[harmonic transition-state theory on rev-vdW-DF2] step from cyclo[C(C(CH)(CH3))CHCHC(CH2)CHCH]* and O* (initial state) to cyclo[C(C(C)(CH3))CHCHC(CH2)CHCH]* and OH* (final state) on the Ru(10-11) facet (remark: this method missed its lab check on barriers): log₁₀(k1/s⁻¹), forward step, per site with θ = 1 for each adsorbed reactant, T = 200 °C = -0.8, log₁₀(k1/s⁻¹), forward step, per site with θ = 1 for each adsorbed reactant, T = 300 °C = 1.6, log₁₀(k1/s⁻¹), forward step, per site with θ = 1 for each adsorbed reactant, T = 400 °C = 3.4, log₁₀(k_−1/s⁻¹), reverse step, per site with θ = 1 for each reacting adsorbate, T = 300 °C = 4.0
[harmonic transition-state theory on optB88-vdW//rev-vdW-DF2] the reaction MoOCl3* → MoCl3* + O* on Mo/Si-terminated tetragonal MoSi2(110) (remark: the same calculation in rev-vdW-DF2 missed its lab check on barriers; no saddle, as the path falls straight to the products): log10(kf/s⁻¹) at 200 °C = 5.5, log10(kf/s⁻¹) at 300 °C = 6.7, log10(kf/s⁻¹) at 400 °C = 7.6, log₁₀(k_−1/s⁻¹), reverse step, per site with θ = 1 for each reacting adsorbate, T = 300 °C = 8.5, log10 of the reaction probability per gas-surface collision at 300 °C = 0.0
[harmonic transition-state theory on rev-vdW-DF2] the reaction HBr* → Br* + H* on Mo(111) (remark: this method missed its lab check on barriers; the saddle is mainly another motion than the bond's breaking): log10(kf/s⁻¹) at 200 °C = 12.4, log10(kf/s⁻¹) at 300 °C = 12.5, log10(kf/s⁻¹) at 400 °C = 12.6, log₁₀(k_−1/s⁻¹), reverse step, per site with θ = 1 for each reacting adsorbate, T = 300 °C = -9.0, log10 of the reaction probability per gas-surface collision at 300 °C = 0.0
[harmonic transition-state theory on optB88-vdW//rev-vdW-DF2] conversion of adsorbed Rh(C2H5)(CO)2 and adsorbed hydrogen into adsorbed Rh(CO)2 and adsorbed C2H6 on Rh(111) (remark: the same calculation in rev-vdW-DF2 missed its lab check on barriers): log₁₀(k1/s⁻¹), forward step, per site with θ = 1 for each adsorbed reactant, T = 200 °C = 3.6, log₁₀(k1/s⁻¹), forward step, per site with θ = 1 for each adsorbed reactant, T = 300 °C = 5.6, log₁₀(k1/s⁻¹), forward step, per site with θ = 1 for each adsorbed reactant, T = 400 °C = 7.0, log₁₀(k_−1/s⁻¹), reverse step, per site with θ = 1 for each reacting adsorbate, T = 300 °C = 4.7
[harmonic transition-state theory on r2SCAN+rVV10//rev-vdW-DF2] reaction SiH2N(CH3)2* → SiHN(CH3)2* + H* on Si-terminated ZrSi2(021) (axes c < a < b) (remark: the same calculation in rev-vdW-DF2 missed its lab check on barriers): log10(kf/s⁻¹) at 200 °C = 8.7, log10(kf/s⁻¹) at 300 °C = 9.5, log10(kf/s⁻¹) at 400 °C = 10.0, log₁₀(k_−1/s⁻¹), reverse step, per site with θ = 1 for each reacting adsorbate, T = 300 °C = 5.8
[harmonic transition-state theory on RPBE//rev-vdW-DF2] IrF6* + AlH2* → IrF5* + AlH2F* on Ir(111) (remark: a bond is so stretched that an adsorbate may be little more than its pieces; a lower path, on which other bonds change too, may exist): log₁₀(k1/s⁻¹), forward step, per site with θ = 1 for each adsorbed reactant, T = 200 °C = 5.4, log₁₀(k1/s⁻¹), forward step, per site with θ = 1 for each adsorbed reactant, T = 300 °C = 6.6, log₁₀(k1/s⁻¹), forward step, per site with θ = 1 for each adsorbed reactant, T = 400 °C = 7.4, log₁₀(k_−1/s⁻¹), reverse step, per site with θ = 1 for each reacting adsorbate, T = 300 °C = -17.7
[harmonic transition-state theory on rev-vdW-DF2] the reaction SiH2Cl2* → SiHCl2* + H* on Si-terminated C54-TiSi2(111) precovered with 8.8 Si per nm², 1.36 nm² cell (remark: this method missed its lab check on clean surfaces' barriers): log10(kf/s⁻¹) at 200 °C = 3.4, log10(kf/s⁻¹) at 300 °C = 4.9, log10(kf/s⁻¹) at 400 °C = 6.0, log₁₀(k_−1/s⁻¹), reverse step, per site with θ = 1 for each reacting adsorbate, T = 300 °C = 0.7, log10 of the reaction probability per gas-surface collision at 300 °C = -7.9
[harmonic transition-state theory on rev-vdW-DF2] ε-TaN(10-11) surface reaction Ta(NH2)Cl3(ad) + H(ad) → Ta(NH2)Cl2(ad) + HCl(ad) (N termination) (remark: this method missed its lab check on barriers; the saddle is mainly another motion than the bond's breaking; a reactant or product has no intact minimum): log₁₀(k1/s⁻¹), forward step, per site with θ = 1 for each adsorbed reactant, T = 200 °C = -19.7, log₁₀(k1/s⁻¹), forward step, per site with θ = 1 for each adsorbed reactant, T = 300 °C = -14.1, log₁₀(k1/s⁻¹), forward step, per site with θ = 1 for each adsorbed reactant, T = 400 °C = -10.0